V6Rh5Pt (Immm) was studied in DFT (r2SCAN), where its density of states at the Fermi energy including spin-orbit interaction equals 0.78 per eV per atom and its cohesion energy calculated with SO coupling equals 5.39 eV per atom. MgCr$_2$Ir$_3$ (P4/mmm) was studied in DFT (r2SCAN), where its density of states at the Fermi energy including spin-orbit interaction equals 0.69 per eV per atom and its cohesion energy calculated with SO coupling equals 4.91 eV per atom. Within DFT (r2SCAN), Pd$_3$PtGa$_4$ (R3) is found to have a density of states at the Fermi energy including spin-orbit interaction of 0.24 per eV per atom. RbFePuS$_3$ (P2$_1$/m) was studied in r2SCAN+rVV10, where its density of states at the Fermi energy including spin-orbit interaction equals 0.15 per eV per atom. Within DFT (r2SCAN), La$_2$Ir$_3$AuSi$_4$ (P$\bar{4}$m2) is found to have a density of states at the Fermi energy including spin-orbit interaction of 0.51 per eV per atom. Within DFT (r2SCAN), Pd2Pt8In (C2/m) is found to have a density of states at the Fermi energy including spin-orbit interaction of 1.18 per eV per atom. Within r2SCAN+rVV10, CaYTe$_2$ (R$\bar{3}$m) is found to have a density of states at the Fermi energy including spin-orbit interaction of 0.42 per eV per atom. Mg$_2$In$_3$Sn$_4$ (C2/m) was studied in DFT (r2SCAN), where its density of states at the Fermi energy including spin-orbit interaction equals 0.34 per eV per atom. Within DFT (r2SCAN), Ta$_2$CoRu$_5$B$_2$ (P4/mbm) is found to have a density of states at the Fermi energy including spin-orbit interaction of 0.43 per eV per atom and a cohesion energy calculated with SO coupling of 6.69 eV per atom. LaZr2Pt2 (I4/mmm) was studied in DFT (r2SCAN), where its density of states at the Fermi energy including spin-orbit interaction equals 0.68 per eV per atom and its cohesion energy calculated with SO coupling equals 6.03 eV per atom. Within DFT (r2SCAN), SrPt$_2$GaSi (P4/nmm) is found to have a density of states at the Fermi energy including spin-orbit interaction of 0.52 per eV per atom. Within r2SCAN+U, MnNpO$_4$ (Cmmm) is found to have a density of states at the Fermi energy including spin-orbit interaction of 0.06 per eV per atom. Within DFT (r2SCAN), Ba2AuZn (P4/mmm) is found to have a density of states at the Fermi energy including spin-orbit interaction of 1.03 per eV per atom. Within DFT (r2SCAN), Ni$_3$Pt$_2$ (R$\bar{3}$m) is found to have a density of states at the Fermi energy including spin-orbit interaction of 1.01 per eV per atom and a cohesion energy calculated with SO coupling of 4.84 eV per atom. Within DFT (r2SCAN), Ti$_4$Mn$_3$Au (P4/mmm) is found to have a density of states at the Fermi energy including spin-orbit interaction of 0.61 per eV per atom. YScTe$_2$ (Imm2) was studied in r2SCAN+rVV10, where its density of states at the Fermi energy including spin-orbit interaction equals 0.34 per eV per atom.